DFT results

Formula  Space group  Case  Theory  Remark  Result  lab value
Sc-Zn-Al compound Sc₂ZnAl  #123  under biaxial strain of +3% in the (110) plane  r2SCAN meta-GGA  -  unit-cell edge length a 3.363 Å; c lattice constant 6.992 Å; D_calc 3.830 g/cm³; mean nearest-neighbor separation 2.894 Å; shortest Zn nearest-neighbour distance 2.876 Å; longest Zn–neighbour distance in the first coordination sphere 2.958 Å  -
potassium hexafluorotantalate(V)  #225  -  SCAN  doubtful: it includes the strain energy of another functional's geometry  ΔH_f -3.44 eV/atom  -
AlIn₃P₃As  #38  under biaxial strain of +1.2% in the (010) plane  CHGNet 0.3.0 (machine-learned potential)  -  atomic volume 25.7 Å3/atom  -
pyrochlore scandium pyrosilicate  #227  P = 4 GPa  HSE06+BSE  -  E_B of the lowest-lying direct exciton 0.799 eV; lowest bright exciton energy 5.157 eV; refractive index n at 589 nm with electron-hole interaction 2.063  Sc2Si2O7 (thortveitite, C2/m) at ambient pressure: refractive index 1.809 (single crystal, at 589 nm, greatest principal value)
indium tin telluride InSnTe₃  #162  -  HSE06+D3(BJ)  -  frequency of the lowest Γ-point optical mode (negative values denote imaginary frequencies) 28.54 cm⁻¹  -
ZrTiSi  I4/mmm  -  HISS  -  density of states within about 0.2 eV of the Fermi energy 0.721 states/eV per atom  -
Tl₂HSeBr  #11  under biaxial strain of +1.2% in the (001) plane  r2SCAN meta-GGA  -  longest Br–neighbour distance in the first coordination sphere 3.165 Å; perpendicular strain ε_⊥ along the (001) normal -1.223 %  -
magnesium aluminum titanium oxide MgAl₂TiO₆  #146  -  evGW0@PBEsol  -  calculated VBM–CBM gap 6.69 eV  -
Ni-Cu compound NiCu₂  #139  under uniaxial strain of -0.8% in the [110] direction  r2SCAN meta-GGA  -  atomic volume 11.0 Å3/atom  -
Mg3AlN3  P4/mmm  -  DFT (PBEsol)  -  K_0 106 GPa  -
zirconium ruthenium cobalt silicide ZrRuCoSi₂  #119  -  DFT (PBEsol)  -  atomic volume 14.3 Å3/atom  -
In₆N₂P₂SbAs  #1  -  r2SCAN meta-GGA  -  mean nearest-neighbour (NN) distance of antimony for a coordination number of 4 2.763 Å  -